K2Na3F5 in I4/mmm; DFT-PBE (remark: doubtful: it includes the strain energy of another functional's geometry); formation enthalpy -2.66 eV atom⁻¹
In4GeO8 in C2/m; DFT-PBE; formation enthalpy -1.49 eV atom⁻¹
monoclinic cadmium mercury telluride CdHg3Te4 in Cm, No. 8; DFT-PBEsol; formation enthalpy -0.18 eV atom⁻¹
orthorhombic Bi1 Li2 S4 Sb1 in Pmma, No. 51; SevenNet-l3i5 (machine-learned potential); formation enthalpy -0.65 eV atom⁻¹
tetragonal C2 Ge3 Pb5 in I-4m2, No. 119; DFT-PBE; formation enthalpy 0.85 eV atom⁻¹
hexagonal C1 O4 Ti1 in P6_3mc, No. 186; DFT (LDA) (remark: doubtful: it includes the strain energy of another functional's geometry); formation enthalpy -2.25 eV atom⁻¹
trigonal Al3 As2 Sb1 in P3m1, No. 156; DFT-PBE; formation enthalpy -0.34 eV atom⁻¹
orthorhombic Ba3 Nb1 O9 Sn1 Zr1 in Amm2, No. 38; DFT-PBEsol (remark: doubtful: it includes the strain energy of another functional's geometry); formation enthalpy -2.85 eV atom⁻¹
Mg6S3Se2Te in Cm; PET-OMAD-S (machine-learned potential); formation enthalpy -1.24 eV atom⁻¹
ScNi4Zn8 in I4/mmm; DFT-PBE; formation enthalpy -0.28 eV atom⁻¹
Pb4HgSeTe4 in R3m; revTPSS; formation enthalpy -0.32 eV atom⁻¹
monoclinic Bi1 K2 Sb1 Te4 in C2/m, No. 12; DFT (LDA) (remark: doubtful: it includes the strain energy of another functional's geometry); formation enthalpy -0.56 eV atom⁻¹